formula, space group, case, method, remark, result
α-quartz germanium dioxide, P3121, "v_Ge, net magnetization 1 μB (q = -3), 0 μB (q = -4)", r²SCAN, one charge is never the lowest (negative U); an unsure charge correction; from an extrapolated curve; such values missed their lab check, "relaxation energy (charge -3, from the geometry of charge -4) 1.52 eV"
surface reaction SiH3Cl* → SiH2Cl* + H* over NiSi(111) (Ni/Si termination) at an acac coverage of 1.9 per nm², -, "1.54 nm² cell, acac: acetylacetonate", harmonic transition-state theory on r²SCAN+rVV10//rev-vdW-DF2, the same calculation in rev-vdW-DF2 missed its lab check on clean surfaces' barriers; getting through the layer probably has a higher barrier, "log10 of the forward rate constant in s⁻¹ (200 °C) 13.0; log10 of the forward rate constant in s⁻¹ (300 °C) 12.9; log10 of the forward rate constant in s⁻¹ (400 °C) 12.8; log10 of the backward rate constant in s⁻¹ (300 °C, per site at unit coverages) 3.4; log10 of the reaction probability per collision from the gas (300 °C, if the layer doesn't block it) 0.0"
α-cristobalite SiO2(101) surface with 4.9 single silanol groups per nm², -, "band of the antisymmetric deformation of CH3 bonded to C (4 modes per cell) at the reacting site after the step O-HfCl3* + iPrOH → O-HfCl2(OiPr)* + HCl (earlier: HfCl4 binds at O-H and loses Cl as HCl), lateral cell size 1.6 nm²", GGA-PBEsol, "not checked against measurements; another conformer than in r2SCAN+rVV10; the product may have lower forms; rough, from few k-points", "infrared intensity (per cell, summed over both in-plane directions) 7.5 km/mol"
HfZrO4, Pc, "Mg on Hf's site next to W on Hf's site, polar orthorhombic phase, Hf and Zr in alternate (001) planes, charge -2, spin 1, about C1 symmetry, nucleus: Zr with 7 O at 2.07 to 2.31 Å, 3.4 Å from the atom with the most spin", r²SCAN on HSE06 geometries, hardly checked against measurements for such a metal; the isotropic part lacks core polarization; in a test radical the isotropic part was over 25% off the all-electron value, axial ⁹¹Zr hyperfine coupling b (A∥ = a + 2b) -0.47 MHz
OH-terminated Si(111) (one OH per top-layer Si), -, "etch step (*Si)3Si(OH) + HCl(g) → (*Si)3SiCl + H2O(g) (HCl replacing OH), periodic slab with a lateral area of 1.15 nm²", r²SCAN+rVV10, a proton is already shared or passed in the adsorbed state, zero-point correction to the adsorption energy before reaction 0.08 eV
"N-doped m-Hf0.5Zr0.5O2 (P21/c), 3.12% of anion sites substituted, with 1.56% compensating O vacancies", -, "in-plane lattice fixed to the polar phase's (111) plane at +2% biaxial strain, most stable orientation of this phase, one Hf16Zr16O61N2 special quasirandom structure", DFT-LDA, not checked against measurements, energy relative to the polar Pca21 film -19.2 meV per formula unit
aqueous [Sn(HSO4)(H2O)4]⁺ ion, -, "roughly square pyramidal, singlet, ligand bound by 1 sulfuryl O, protonated at sulfuryl O; ligand, in any protonation state: sulfate", ωB97M-V/SMD//B3LYP-D4 with no outer waters, -, HOMO energy -10.305 eV; LUMO energy (may be a diffuse state) 0.475 eV; continuum solvation energy -503.8 kJ/mol; dipole moment (about the center of mass) 26.67 D
tantalum phosphide, I41md, "freestanding (001) thin film (t = 1.14 nm), thickness: 8 atomic layers, termination: asymmetric (Ta on top), adsorbate: Cl (ordered, top side only), coverage: 9 atoms/nm²", r²SCAN, "not checked against measurements; for the clean film: magnetic here, unlike the bulk, perhaps spuriously", "adsorption energy per Cl atom (against ½ Cl2, negative if bound, without zero-point energy) -3.62 eV"
RuTi, Pm-3m, "Ir migration by the vacancy mechanism, on Ru's site, paired with a vacancy of Ru, rich limits set by the pure elements or spontaneous vacancies, ignoring other compounds", r²SCAN, this method missed its lab check; an upper bound; diffusion in real samples may be far faster, activation energy of diffusion with equilibrium vacancies (Ru-rich) 7.64 eV; activation energy of diffusion with equilibrium vacancies (Ti-rich) 5.95 eV
zinc blende aluminum arsenide, F-43m, "v_Al-Te_As associate, lowest-energy configuration for each charge state", HSE, not checked against measurements, transition level above the valence band top at a hydrostatic volume change of -1.5% (-1/-2) 1.061 eV; transition level above the valence band top at a hydrostatic volume change of +1.5% (-1/-2) 1.087 eV; transition level above the valence band top at +2% biaxial strain in the (001) plane in the most favourable orientation (-1/-2) 0.987 eV; transition level above the valence band top at -1% strain under uniaxial stress along [110] in the most favourable orientation (-1/-2) 1.022 eV; transition level above the valence band top at +1% strain under uniaxial stress along [110] in the most favourable orientation (-1/-2) 1.065 eV
gaseous Al(nPr)Cl2, -, name: dichloro(propyl)aluminium, binary-encounter-Bethe (BEB) theory on G0W0 levels//ωB97X-D3(BJ), not checked against measurements, total electron-impact ionization cross section at 12 eV 0.188 Å²; total electron-impact ionization cross section at 15 eV 2.28 Å²; total electron-impact ionization cross section at 20 eV 6.77 Å²; total electron-impact ionization cross section at 30 eV 12.9 Å²; total electron-impact ionization cross section at 50 eV 17.5 Å²; total electron-impact ionization cross section at 70 eV 18.3 Å²
gallium oxide, R-3c, "corundum structure, (0001)[2-1-10] shear, all other stress components relaxed", r²SCAN, -, true shear stress (at 1.4% shear strain) 1.20 GPa; true shear stress (at 3.5% shear strain) 2.92 GPa; true shear stress (at 7% shear strain) 5.65 GPa; true shear stress (at 10.5% shear strain) 7.98 GPa; true shear stress (at 12.2% shear strain) 8.91 GPa; true shear stress (at 14% shear strain) 9.56 GPa
AbA CaC AbA BcB stacking configuration of 4-layer WSe2, -, "registry given bottom first, anions in caps", optB86b-vdW, not checked against measurements; sensitive to the choice of valence shells, interlayer binding energy (per interface) 24.79 meV/Å²
ZrSiO4, I41/amd, "F on O's site next to a vacancy of Si, charge 0, spin 1/2, about Cs symmetry, nucleus: Si with 4 O at 1.62 to 1.64 Å, 3.38 Å from the atom with the most spin", DD-PBE0 on HSE06 geometries, -, net spin on the atom (in its Voronoi cell) 0.000 electrons
elementary step CH3CH(CH3)OH* ⟶ CH3C(CH3)OH* + H* on a Ru(0001) surface precovered with 4-isopropyltoluene at 0.6 nm⁻², -, "1.59 nm² cell, cymene: p-cymene", RPBE//rev-vdW-DF2, the clean surface's cell may differ in width, "energy of the transition state less that on the clean surface, both relative to the gas 0.15 eV"
β-Si3N4(0001) surface with 6.0 OH and 6.0 NH groups per nm², -, "intact adsorbed BF3, surface coverage 0.67 nm⁻²", r²SCAN on r²SCAN+rVV10 geometries, "the surface is metastable, as it has a lower form; a bond of the surface opens", shift of the vacuum level by the adsorbate (relative to the adsorbate-free surface) 0.33 eV
"C(100)-(2×1):F diamond, singly F-terminated dimer atoms", -, "etch step (*C)2(*CF)CF + F(g) → (*C)(*CF)CF2 + *C• (F• breaking the C-C back bond), lateral cell area of 1.01 nm²", HSE06-D3(BJ)//r²SCAN+rVV10 with a CCSD(T) cluster correction, not checked against measurements, adsorption energy before reaction (negative if bound) -0.01 eV; reaction energy (from the separated reactants to the product) 2.10 eV
"Ca,Ta-codoped polar orthorhombic HfO2 (Pca2₁) with 6.25% Ca and 12.5% Ta on the cation sites", -, "no applied stress, one quasirandom Hf26Ta4Ca2O64 supercell, single-domain homogeneous reversal, Pbcm-mediated, O crossing from one side of the cation planes to the other", r²SCAN+rVV10, -, volume per cation site (at the transition state) 32.52 Å³; calculated band gap (at the transition state) 3.66 eV
O vacancy decorated with 2 F atoms near the amorphous HfO2/amorphous SiO2 interface, -, "5.5 Å deep in a-SiO2, measured from interface 1", r²SCAN, one site in one model; not checked against measurements, binding energy (positive if bound) relative to 2 free F atoms (charge 0 before and after) 9.73 eV; binding energy (positive if bound) relative to 2 free F atoms (Fermi level at the VBM of amorphous HfO2) 8.48 eV; binding energy (positive if bound) relative to 2 free F atoms (Fermi level at mid-gap of amorphous HfO2) 9.73 eV; binding energy (positive if bound) relative to 2 free F atoms (Fermi level at the CBM of amorphous HfO2) 9.73 eV
a-In2O3, -, "H atom (of a hydroxyl; nearest O at 0.971 and 2.35 Å; its O has In at 2.17 Å (which has 6 O), In at 2.21 Å (5 O), In at 2.38 Å (6 O)) at interstitial H (charge +1; as a hydroxyl; nearest metals In at 2.7 Å, In at 2.7 Å, In at 2.7 Å, In at 3.2 Å and In at 3.8 Å)", LAK on r²SCAN geometries, "such values missed their lab check, which had only other elements; a learned potential made the glass; the structure isn't a minimum in HSE06", quadrupole coupling C_Q of ²H 0.287 MHz; field-gradient asymmetry η 0.03
bulk InN (P63mc) in which selenium occupies 6.25% of the nitrogen positions (impurity density 2.0×10²¹ cm⁻³), -, "periodically doped with neutral impurities, r2SCAN cell parameters from before doping, excluding SOC", LAK on r²SCAN geometries, the same calculation in HSE06 missed its lab check, Fermi level above the valence band edge 2.320 eV; rise of the absorption edge 2.232 eV; optical effective mass of the electrons 0.562 m_e; unscreened plasma energy 2.22 eV
wurtzite ZnO, P63mc, "Li on Zn's site next to Mg on Zn's site, charge 0, spin 1/2, about Cs symmetry, nucleus: O with 4 Zn at 1.95 to 1.99 Å, 3.05 Å from the atom with the most spin, mean of 2 alike", PBEsol on HSE06 geometries, another electronic state than HSE06's, isotropic ¹⁷O hyperfine coupling a -1.30 MHz; axial ¹⁷O hyperfine coupling b (A∥ = a + 2b) -6.25 MHz; quadrupole coupling eQVzz/h of ¹⁷O -0.64 MHz; net spin on the atom (in its Voronoi cell) 0.037 electrons
the reaction Co(tmeda)Cl2* + H* → Co(tmeda)Cl* + HCl* on Co/Si-terminated CoSi2(110), -, tmeda: tetramethylethylenediamine, rev-vdW-DF2, "this method missed its lab check; the path's real top is probably higher; probably too high; only an estimate, as no saddle converged", activation barrier from the separately adsorbed reactants 1.00 eV
CaMgSi2O6 (amorphous), -, "reaction Mg-O + NH3 → Mg-NH2 + H-O of one molecule with one Mg-O bond, at one 2.01 Å bond picked for a low transition state, with the attacked Mg bonded to 4 O, and the leaving O to 1 Si, 2 Mg and 1 Ca at angles of 87°, 113° and 126° to the bond", r²SCAN+rVV10, this method missed its lab check on reaction energies; a learned potential made the glass; other bonds change too; the search is unsure in glasses with a metal, "reaction energy (from the free gas and the empty glass, negative if favourable) 0.23 eV"